Computed values

We ran r2SCAN on CaGaSnH in P3m1 and found that its hole effective mass mh* harmonically averaged over directions is 0.100 mₑ. When MoNbRu2 in No. 123 is calculated with PBEsol, the B0 is 277 GPa.